We ran HISS on interstitial H near the interface of amorphous Al2O3 on amorphous SiO2 (4.7 Å into the amorphous SiO2 from interface 1, bonded to 1 O at charge +1, bonded to 1 Si at charge -1) (remark: one site in one model; shallow levels aren't counted; includes a wider rearrangement of the stack) and found that its stable charge state at the VBM of amorphous Al2O3 is 1 e and its equilibrium defect charge in the n-type limit, E_F = E_C of amorphous Al2O3 is -1 e.